Simulation summary

A Ga atom (neighbours O at 1.80, 1.82 and 1.91 Å; H at 1.63 Å; nearest metal Zn at 3.13 Å; 1.63 Å from the defect) at an O vacancy holding two H (charge 0; as two H on metals; the missing O was bonded to 2 Ga and 1 Zn; nearest metals Zn at 1.8 Å, Ga at 2.0 Å, Ga at 2.2 Å, In at 3.6 Å and Zn at 3.7 Å) in amorphous InGaZnO4 (cooled at 270 K/ps) was studied in HSE06 on r²SCAN geometries (remark: such values missed their lab check; a learned potential made the glass; includes a lasting rearrangement of the glass), where its quadrupole coupling C_Q of ⁷¹Ga equals -15.1 MHz and its field-gradient asymmetry η equals 0.83.